MoPF6 [R-3] | DFT (PBEsol) | formation energy per atom: -1.94 eV atom⁻¹
Hf3ZrCN2 [R3m], +4.5% uniaxial strain along [11-20], other dimensions held | r2SCAN meta-GGA | D(E) averaged from about 0.2 eV below to about 0.2 eV above EF: 0.446 states/eV per atom
Rb2PbTe2 [Ibam], (001) plane strained biaxially by +0.75% | TPSS | calculated minimum direct band gap: 1.661 eV
Lu5Se4S [I4/mmm], (001) plane strained biaxially by -1% | PET-MAD-S 1.6 (machine-learned potential) | strain energy per atom: 3.291 meV atom⁻¹ | ⟨σ∥⟩ (tension positive): -2.499 GPa
BaCa2ZnSnSiO8 [P3] | rigid-ion Morse (force field) | softest optical mode frequency at q = 0 (negative if unstable): 64.07 cm-1
C6NH6Br3 [P2_1/m], (001) plane strained biaxially by -1% | rev-vdW-DF2 (remark: doubtful) | me*: 2.17 m0
AgCu5P [P4/mmm], (100) plane strained biaxially by -1.2% | MACE-MPA-0 (machine-learned potential) | average volume per atom: 13.6 Å^3/atom
Ba2TlPCl2 [P-6m2], (0001) plane strained biaxially by +3% | DFT-LDA (remark: doubtful) | directionally averaged hole effective mass (harmonic mean): 0.916 m0
Ga2Al3P5 [Cm], ε_[100] = -1.5%, uniaxial | r2SCAN meta-GGA | distance from aluminum to the furthest atom in its first coordination sphere: 2.364 angstrom | ⟨ε⊥⟩: 0.313 %
HfZr3Sb2P2 [P3m1], biaxially strained by -1.5% in the (10-10) plane, cell otherwise fixed | DFT (PBEsol) | D(E) averaged from about 0.2 eV below to about 0.2 eV above EF: 0.224 states/eV per atom | strain energy per atom: 8.753 meV atom⁻¹ | ⟨σ∥⟩ (tension positive): -4.770 GPa
TiMo2Al2 [P4/mbm] | r2SCAN meta-GGA | average volume per atom: 15.5 Å^3/atom
Ni9AuSn2 [P-3m1] | DFT-LDA | D(E) averaged from about 0.4 eV below to about 0.4 eV above EF: 1.212 states/eV per atom
Hf4ZrSe8Te2 [P3m1] | HSE06 hybrid DFT (remark: doubtful: it includes the strain energy of another functional's geometry) | formation energy per atom: -1.43 eV atom⁻¹
LaZn3O4 [Pm-3n] | HSE12s | average volume per atom: 12.5 Å^3/atom
carbon dioxide (CO2) [R-3m], under an applied pressure of 1.5 GPa | r2SCAN+D3(BJ) (remark: doubtful: two programs disagree under rVV10) | calculated minimum direct band gap: 8.142 eV
SiSe2 [Ibam], at 4 GPa | LAK | 50th-percentile optical transition energy: 6.684 eV
TaNb3W2Mo6 [Immm], under an applied pressure of 9 GPa | SOGGA | D(E) averaged from about 0.4 eV below to about 0.4 eV above EF: 0.500 states/eV per atom
SrInCuS2Se [Cmcm] | HSE06 hybrid DFT | calculated band gap Eg: 1.25 eV
BaZrN2 [R-3m] | DFT-LDA | Fermi velocity averaged over the Fermi surface: 3.012 10⁵ m/s
Ti6Sb2O [C2/m] | HISS | D(E) averaged from about 0.2 eV below to about 0.2 eV above EF: 0.558 states/eV per atom
Li3Zn [Fm-3m] | DFT-LDA | calculated band gap Eg: 0.00 eV
Gd2BiO2 [I4/mmm], +2% biaxial strain in the (001) plane | HSE06 hybrid DFT | average volume per atom: 21.5 Å^3/atom
ZnCdSeTe [P3m1] | DFT (PBEsol) (remark: doubtful: the k-mesh, or the interpolation on it, may be too coarse) | average electronic part of the relative permittivity: 8.462
C9H6FNO3Te [P-1] | r2SCAN+D3(BJ) (remark: doubtful) | directionally averaged hole effective mass (harmonic mean): 2.686 m0